Simulation summary

Crystal & Symmetry & System & Method & Remark & Result \\
\hline
Ni7Cu5 & Pmm2 & - & GGA-PBEsol & - & DOS near E_F (about ±0.4 eV) 1.236 states/eV per atom; spin polarization near the Fermi level -35.11 %; maximum site-projected spin moment 0.434 μB \\
ZrAg4 & - & (110)-oriented slab, around 14 Å thick, {210} surface in the parent cubic setting & vdW-DF-cx & - & computed electronic band gap 0.00 eV \\
In2Ag2Au2BiSb & Amm2 & - & GGA-PBEsol & - & V/N 21.8 Å³ per atom \\
Y3Ag2Al & P4/mmm & - & LDA & doubtful: it includes the strain energy of another functional's geometry & formation enthalpy -0.37 eV atom⁻¹ \\